First-principles data

HSE06 gives N on O's site in rutile GeO2 (space group P42/mnm) (charge 0, spin 1/2, about C2v symmetry, nucleus: Ge with 6 O at 1.88 to 1.91 Å, 4.35 Å from the atom with the most spin) a germanium-73 quadrupole coupling constant (QCC) of 13.9 MHz, an asymmetry parameter η of 0.10, a Voronoi spin population of the atom of -0.001 electrons and a Np↑ − Np↓ in the atom's PAW sphere of -0.001 electrons.
HSE06 gives a germanium–oxygen defect pair (Ge_Si–O_i) in beta-silicon nitride (charge -1, spin 1/2, about C1 symmetry, nucleus: Ge with 4 N at 1.82 to 1.83 Å, part of the defect, 2.71 Å from the atom with the most spin) (remark: this charge is never the stable one) a germanium-73 quadrupole coupling constant (QCC) of 11.0 MHz, an asymmetry parameter η of 0.49, a Voronoi spin population of the atom of -0.004 electrons and a Np↑ − Np↓ in the atom's PAW sphere of -0.002 electrons.
DD-PBE0 on HSE06 geometries predicts that Al on Si's site next to Ge on Si's site in alpha-quartz SiO2 (space group P3221) (charge 0, spin 1/2, about C1 symmetry, nucleus: Ge with 4 O at 1.71 to 1.80 Å, part of the defect, 1.8 Å from the atom with the most spin) (remark: HSE06, which gave the structure, may spread the hole too far) has a germanium-73 quadrupole coupling constant (QCC) of -38.4 MHz and a Voronoi spin population of the atom of -0.009 electrons.